Calculated properties

When Mo₃AlMgLiO₁₂ in P-1 is calculated with r2SCAN with independent particles and HSE06's gap, where absorption reaches 1 per μm, the absorption onset (α = 1 μm⁻¹) is 5.39 eV.

When Ga₂InN₃ in Cmc2₁ is calculated with an independent-particle absorption spectrum (r2SCAN, shifted to G0W0's gap), the absorption onset (α = 1 μm⁻¹) is 2.33 eV, the computed absorption onset offset E_onset − E_g is 0.02 eV, the optical birefringence at 589 nm is 0.019 and the real refractive index (589 nm) is 2.49.

We ran r2SCAN+U with independent particles and HSE06's gap, where absorption reaches 1 per μm on V₄Ti₂O₉ in P-3c1 (gap: HSE06, wavelength: 540, thickness: 500) and found that its absorption onset (α = 1 μm⁻¹) is 1.64 eV.

When NiCu₂TeO₆ in I2₁2₁2₁ is calculated with r2SCAN+U with independent particles and r2SCAN+U's gap, where absorption reaches 1 per μm, the absorption onset (α = 1 μm⁻¹) is 1.77 eV.

When V₂CuCaO₇ in P2/c is calculated with r2SCAN+U with independent particles and r2SCAN+U's gap, where absorption reaches 1 per μm (remark: by direct transitions alone, 0.11 eV above the indirect gap), the absorption onset (α = 1 μm⁻¹) is 2.32 eV.

We ran r2SCAN with independent particles and HSE06's gap, where absorption reaches 1 per μm on In₂CuPS₂ in I-4m2 and found that its absorption onset (α = 1 μm⁻¹) is 0.93 eV.

When SnTi₂O₆ in P-31m (gap: G0W0, wavelength: 800, thickness: 500) is calculated with r2SCAN+rVV10 with independent particles and G0W0's gap, where absorption reaches 1 per μm (remark: by direct transitions alone, 0.70 eV above the indirect gap), the absorption onset (α = 1 μm⁻¹) is 4.35 eV.

When orthorhombic GeS2 in Fdd2 (gap: HSE06, wavelength: 589, thickness: 500) is calculated with r2SCAN with independent particles and HSE06's gap, where absorption reaches 1 per μm (remark: by direct transitions alone, 0.09 eV above the indirect gap), the absorption onset (α = 1 μm⁻¹) is 3.65 eV.

We ran r2SCAN with independent particles and HSE06's gap, where absorption reaches 1 per μm on ordered InSe₀.₅S₀.₅ in P3m1 (remark: by direct transitions alone, 1.04 eV above the indirect gap) and found that its absorption onset (α = 1 μm⁻¹) is 2.05 eV.

We ran r2SCAN with independent particles and HSE06's gap, where absorption reaches 1 per μm on ordered Sc₀.₂₅Al₀.₇₅N in Amm2 (remark: by direct transitions alone, 0.64 eV above the indirect gap) and found that its absorption onset (α = 1 μm⁻¹) is 4.79 eV.

When AgCu6VMo5O24 in P1 is calculated with r2SCAN+U with independent particles and r2SCAN+U's gap, where absorption reaches 1 per μm, the absorption onset (α = 1 μm⁻¹) is 0.96 eV.

When Cu5O2(PO4)2 in P-1 is calculated with r2SCAN+U with independent particles and r2SCAN+U's gap, where absorption reaches 1 per μm, the absorption onset (α = 1 μm⁻¹) is 2.12 eV.